1. zircon-type hafnium orthosilicate, W at the Hf position: DD-RSH-CAM distance from the W atom to its nearest neighbour, O (charge +2) 1.98 Å, displacement of the W atom from the lattice site (charge +2) 0.01 Å, distance from the W atom to its nearest neighbour, O (charge +1) 2.06 Å, displacement of the W atom from the lattice site (charge +1) 0.00 Å, distance from the W atom to its nearest neighbour, O (charge 0) 2.04 Å, displacement of the W atom from the lattice site (charge 0) 0.19 Å